Q: What does r2SCAN give for Cu_Ru at the Σ5 (310)[001] STGB of CsCl-type RuAl (substituting for Ru 2.5 Å from the boundary plane, one solute atom per 0.84 nm²) (remark: not checked against measurements)?
A: The segregation energy relative to a substitutional site in bulk RuAl (negative = favorable segregation) is 0.35 eV.

Q: What does r2SCAN give for Al-site P at the commensurate RuAl(110)/3C-SiC(111) heterointerface, Si-terminated on the SiC side (substituting for Al 1.4 Å from the interface plane, one solute atom per 1.64 nm², matched at 13:20 surface cells, rotated by 16.1°, SiC strained by 0.8% and -1.3%) (remark: not checked against measurements; an idealized interface, with no sites tried inside the SiC; the host has moments that may be an artifact)?
A: The segregation energy relative to a substitutional site in bulk RuAl (negative = favorable segregation) is -0.52 eV.

Q: What does RPBE give for Co substituting for Al at the coincidence interface of RuAl(110) with Ti-terminated TiN(111) (one solute atom per 1.64 nm², matched at 13:21 surface cells, rotated by 11.3°, TiN strained by 1.7% and -1.2%) (remark: not checked against measurements; an idealized interface, with no sites tried inside the TiN)?
A: The solute segregation energy to the energetically preferred site from a substitutional site in bulk RuAl (negative if bound) is -0.43 eV.

Task: estimate the r2SCAN result for Al substituting for Ru at the metastable form of the coincidence interface of RuAl(110) with O-terminated α-quartz SiO2(0001) (substituting for Ru 0.5 Å from the interface plane, one antisite atom per 1.26 nm², matched at 10:6 surface cells, rotated by 0°, SiO2 strained by 1.1% and -1%) (remark: not checked against measurements; an idealized interface, with no sites tried inside the SiO2; the partner has distorted; the clean interface may be only metastable; may not be fully relaxed; the host has moments that may be an artifact; the interface was relaxed in a higher electronic state).
Answer: segregation energy relative to a substitutional site in bulk RuAl (negative = favorable segregation) -3.08 eV